{"compound": "Y2BeO4", "space_group": "Pnma", "method": "r²SCAN shifted to the HSE06 gap", "onset of direct absorption at 1 per μm [eV]": 6.03, "computed onset above band gap [eV]": 0.26, "onset of direct absorption at 10 per μm [eV]": 7.10, "direct absorption at 589 nm [per μm]": 0.00, "efficiency of an ideal solar cell 0.5 μm thick by direct absorption [%]": 0.0}